Calculated properties

Formula	Space group	Theory	Energy above hull [meV/atom]	Density [g/cm³]	experiment
tungsten pentachloride (WCl5)	#12	r²SCAN+U+rVV10	0.0	3.93	density = 3.875 g/cm³ (298 K)